crystal	space group	method	mean density of states in a window of roughly ±0.4 eV centred on E_F [states/eV per atom]	maximum zone-centre vibrational frequency of the computational cell [cm⁻¹]	mixing energy relative to NbSe₂ and NbS₂ in the P3̄m1 structure [meV/atom]
Nb₄Se₃S₅	Cm	r2SCAN+D3(BJ)	0.518	378.2	-0.002